DFT results

Formula, Case, Theory, Remark, Product-state energy referenced to the isolated neutral passivated defect and gaseous H2 [eV]
an N dangling bond (backed by two Si and one Al) near the interface of Si3N4 on the polar faces of Al0.25Ga0.75N, "1.2 Å into the amorphous Si3N4 from interface 1, the metal face, (0001), of Al0.25Ga0.75N against Si3N4, total charge 0, reaction: N-H + H′2 → N-H′ + HH′", HISS, one path at one site in one model; an end point may not be fully relaxed; the path dips below its end; not checked against measurements, 1.29
Si dangling bond with back-bonds to two Si and one O near the interface between SiO2 and Si0.75Ge0.25(001) pseudomorphic to Si, "0.7 Å into the Si0.75Ge0.25 from interface 2, total charge 0, reaction: Si-H + H′2 → Si-H′ + HH′", RPBE, one path at one site in one model; the products have a lower arrangement; the same calculation in HSE06 missed its lab check, 1.11